| compound | system | theory | remark | result |
|---|---|---|---|---|
| Ru(0001)-p(2×2)-O (θ = 1/4, hcp sites) | F atom (bonded to Ti, and to Ru of the surface; one of 2 alike) of intact adsorbed TiF4, areal coverage of 0.99 per square nanometer | RPBE ΔSCF on r2SCAN+rVV10 geometries | its lab check passed, but had no case like this; a bond of the surface opens | core-level F 1s binding energy (from the Fermi level, calibrated to one measured line) 683.67 eV |
| bare GaAs(110) | F atom (bonded to 2 Ga of the surface) of reacted ClF3 (split into Cl (on As), F (on As) and 2 × F (on Ga)), coverage 0.74 per nm² | r2SCAN ΔSCF on r2SCAN+rVV10 geometries | its lab check passed, but had no case like this; other products may be lower | core-level F 1s binding energy (from the vacuum level of the adsorbate-free surface, calibrated to one measured line) 689.79 eV |
| pristine InP (110) facet | F atom (in F3S, which has no bond to the surface; bonded to S; F-S 1.58 Å; one of 2 alike) of reacted SF6 (split into F3S (with no bond to the surface), 2 × F (on In) and F (on P)), areal coverage of 0.68 per square nanometer | HSE06 ΔSCF on r2SCAN+rVV10 geometries | its lab check passed, but had no case like this; other products may be lower; less sure, as electrons probably drifted into a level that the hole pulls down | core-level F 1s binding energy (from the vacuum level of the adsorbate-free surface, calibrated to one measured line) 692.92 eV |
| clean Al(111) | F atom (bonded to W, and to Al of the surface; one of 3 alike) of intact adsorbed WF6, areal coverage of 0.91 per square nanometer | RPBE ΔSCF on r2SCAN+rVV10 geometries | its lab check passed, but had no case like this; partly dissociated, with a bond stretched by over 18%; at best metastable, as a reacted form is lower | core-level F 1s binding energy (from the Fermi level, calibrated to one measured line) 685.02 eV |
| pristine GaN (10-10) facet | F atom (bonded to Si, and to Ga of the surface; F-Si 1.92 Å, F-surface Ga 1.92 Å) of intact adsorbed SiF4, areal coverage of 1.01 per square nanometer | PBEsol ΔSCF on r2SCAN+rVV10 geometries | its lab check passed, but had no case like this; partly dissociated, with a bond stretched by over 18% | core-level F 1s binding energy (from the vacuum level of the adsorbate-free surface, calibrated to one measured line) 690.59 eV |
| aminated m-HfO2(001) with 3.8 bridging NH2/nm² and 3.8 bridging OH/nm² | F atom (in F2N; bonded to N; F-N 1.44 Å) of reacted NF3 (split into F2N (on N) and F (on Hf)), areal coverage of 0.95 per square nanometer | PBEsol ΔSCF on r2SCAN+rVV10 geometries | its lab check passed, but had no case like this; the surface is metastable, as it has a lower form; other products may be lower; less sure, as electrons probably drifted into a level that the hole pulls down | core-level F 1s binding energy (from the vacuum level of the adsorbate-free surface, calibrated to one measured line) 691.16 eV |
| α-cristobalite SiO2(101) with 4.9 F per nm² | surface F atom (bonded to Si, and to Hf of the adsorbate; level with the adsorbate-free surface's top heavy atom) beside intact adsorbed Hf(NEtMe)4, coverage 0.61 per nm² | HSE06 ΔSCF on r2SCAN+rVV10 geometries | its lab check passed, but had no case like this | core-level F 1s binding energy (from the vacuum level of the adsorbate-free surface, calibrated to one measured line) 691.68 eV |
| Al2O3/GaN(0001) stack | added F atom (bonded to 1 Al at 1.78 Å; 0.5 Å into the amorphous Al2O3 from the interface at the Ga face (0001) of GaN) at an O vacancy with added 2 F (charge 0; 0.7 Å into the amorphous Al2O3 from the interface at the Ga face (0001) of GaN) in a stack | PBEsol ΔSCF on HSE06 geometries | atoms' shifts narrowly missed their lab check; one small model of the interface; the glass has partly ordered | core-level F 1s binding energy (from the valence band maximum of GaN, calibrated to one measured line) 683.97 eV |
| a-Al2O3 (7.2 F/nm²) | surface F atom (bonded to 2 Al; 0.1 Å above the adsorbate-free surface's top heavy atom) beside reacted CF2 (split into CF (on Al and O) and F (on Al)), areal coverage of 0.90 per square nanometer | HSE06 ΔSCF on r2SCAN+rVV10 geometries | its lab check passed, but had no case like this; one small patch, and a learned potential made the glass; the surface is metastable, as it has a lower form; other products may be lower | core-level F 1s binding energy (from the vacuum level of the adsorbate-free surface, calibrated to one measured line) 692.92 eV |
| clean (010)-oriented NiSi surface (Pnma convention, b shorter than a and c) | F atom (bonded to Si of the surface) of reacted TaF5 (split into F4Ta (on Si) and F (on Si)), areal coverage of 0.89 per square nanometer | PBEsol ΔSCF on r2SCAN+rVV10 geometries | its lab check passed, but had no case like this; the thin slab distorts; the surface is metastable, as it has a lower form; other products may be lower | core-level F 1s binding energy (from the Fermi level, calibrated to one measured line) 685.12 eV |